First-principles data

At the DFT (PBE) level, Rb2Mg2SbBi (P4mm) (on the lattice of K2Mg2SbBi) (remark: doubtful) shows a direction-averaged optical dielectric constant of 8.750.
At the PET-OMat-S (machine-learned potential) level, InAgTe2 (P-421m) shows a ΔE_f of -0.16 eV per atom. In experiments on InAgTe2 (I-42d), the formation enthalpy is -123 kJ/mol.